Pd₂Si (P-62m, No. 189), Irᵢ center
functional: PBEsol on r2SCAN geometries
remark: not checked against measurements; it pushes an atom of Pd off its site
solution energy (against bulk Ir): 0.90 eV

Ru (P6₃/mmc, No. 194), substitutional Cu-S pair (both on Ru sites), 96-site supercell, 2.86 Å apart, on lattice sites 2.71 Å apart, sharing 3 host neighbours
functional: PBEsol on rescaled r2SCAN geometries
remark: the same calculation in r2SCAN missed its lab check on indium's pairs in Cu and Ag
binding energy (positive if they attract): 0.302 eV